[r²SCAN on HSE06 geometries] HfO2 (Pca21), C on O's site next to F on O's site, charge 0, spin 1/2, on the O site with 3 Hf at a mean 2.10 Å and the O site with 4 Hf at a mean 2.18 Å, about C1 symmetry, nucleus: F with 3 Hf at 2.19 to 2.29 Å and 1 O at 2.44 Å, part of the defect, 2.79 Å from the atom with the most spin (remark: this charge is never the stable one; the electron may be partly the host's own; in a test radical the isotropic part was over 25% off the all-electron value): a_iso(¹⁹F) = -6.78 MHz, ¹⁹F dipolar hyperfine coupling T (A∥ = A_iso + 2T) = 3.15 MHz
[optB88-vdW//rev-vdW-DF2] surface reaction ZrCl₄* + SiI₃* → ZrCl₃* + SiClI₃* on the Si-terminated ZrSi₂(021) surface (axes c < a < b) (remark: the same calculation in rev-vdW-DF2 missed its lab check; close to its periodic image, so may depend on the cell's size; only an estimate, as no saddle converged; further bonds break past the saddle): E_act vs. separately adsorbed reactants = 1.02 eV
[harmonic transition-state theory on r²SCAN+rVV10//rev-vdW-DF2] reaction H2* → 2 H* on Ru/Si-terminated CsCl-type RuSi(110) precovered with 6.2 P per nm², 0.97 nm² cell (remark: the same calculation in rev-vdW-DF2 missed its lab check on clean surfaces' barriers): log10 of the rate constant of the forward reaction in s⁻¹ at 200 °C = 3.7, log10 of the rate constant of the forward reaction in s⁻¹ at 300 °C = 4.9, log10 of the rate constant of the forward reaction in s⁻¹ at 400 °C = 5.8, base-10 logarithm of the per-site reverse rate constant in s⁻¹ at 300 °C and unit coverages = 6.5, log₁₀ of the surface reaction probability per collision from the gas phase at 300 °C = -6.7
[rev-vdW-DF2] α-cristobalite SiO₂(101) slab bearing 4.9 single silanols (≡Si-OH) per square nanometer of surface, band of the Si-O stretch of OH bonded to Hf and Si (one mode per cell) at the reacting site after the step Hf-O-H* + TiCl4 → Hf-O-TiCl3* + HCl (earlier: HfCl4 binds at O-H and loses Cl as HCl, then H2O replaces the grafted group's Cl with OH, releasing HCl (three times)), 1.6 nm² cell (remark: not checked against measurements; the product may have lower forms; less sure, as it couples to atoms that were held): infrared intensity I_⊥ (per cell, field perpendicular to the surface plane) = 0.2 km/mol
[r²SCAN ΔSCF on r²SCAN+rVV10 geometries] hydroxylated monoclinic ZrO2(-111), with 4.5 bridging OH per nm², Hf atom (in C6H16HfN2; bonded to 2 N, and to 4 O of the surface) of the adsorbed product of the step O-H* + O-Hf(NEtMe)3* → (O)2Hf(NEtMe)2* + HNEtMe (earlier: Hf(NEtMe)4 binds at O-H and loses NEtMe as HNEtMe), coverage 0.75 per nm² (remark: not checked against measurements; the product may have lower forms; less sure for a transition metal in a compound): Hf 4f7/2 XPS chemical shift vs. Hf bonded to 4 N in TEMAHf vapor = -0.21 eV, initial-state contribution to the Hf 4f7/2 core-level shift relative to Hf bonded to 4 N in gaseous Hf(NEtMe)4 = 0.62 eV, Hf 4f7/2 final-state shift ΔE_fs, referenced to Hf bonded to 4 N in the free Hf(NEtMe)4 molecule = -0.83 eV
[rev-vdW-DF2] *Ir(CH₂CHCH₂)(CO)₃ + *O → *Ir(CO)₃ + *CH₂CH(CH₂)O on Ir(100) (remark: this method missed its lab check; no saddle was found on the path): barrier along the proposed path, relative to the separately adsorbed reactants = 2.49 eV
[DFT-r2SCAN] amorphous gallium-zinc oxide (1:5 Ga:Zn), Zn atom (neighbours O at 1.91, 1.92 and 1.98 Å; nearest metal Zn at 2.60 Å; 1.93 Å from the defect) at an O vacancy holding one H (charge 0; as H on metal; the missing O was bonded to 4 Zn; nearest metals Zn at 1.9 Å, Zn at 1.9 Å, Zn at 2.2 Å, Zn at 2.7 Å and Zn at 2.9 Å) (remark: not checked against measurements; a learned potential made the glass; it may ionize in a larger cell; the isotropic part lacks core polarization; this form is never the stable one in HSE06): isotropic HFCC of ⁶⁷Zn = 219 MHz, principal ⁶⁷Zn HFCC (smallest in magnitude) = 207 MHz, intermediate-magnitude ⁶⁷Zn A-tensor principal component = 211 MHz, largest-magnitude principal value of the ⁶⁷Zn hyperfine tensor = 237 MHz
[LAK on r²SCAN geometries] amorphous In-Ga oxide (In:Ga = 1:5), O atom (neighbours Ga at 1.85 Å (which has 4 O), Ga at 1.96 Å (4 O), Ga at 1.97 Å (4 O); 1.74 Å from the defect) at an O vacancy with one H 3.0 Å away (charge 0; as H on metal; the missing O was bonded to 3 Ga; the metals nearest to the vacant site are Ga at 1.6 Å, Ga at 1.8 Å, Ga at 2.2 Å, Ga at 3.5 Å and Ga at 3.5 Å) (remark: a learned potential made the glass; this form is never the stable one in HSE06): l = 0 component of the spin population in the atom's PAW augmentation sphere = 0.011 electrons, p component of the local spin magnetization in the PAW sphere = 0.062 electrons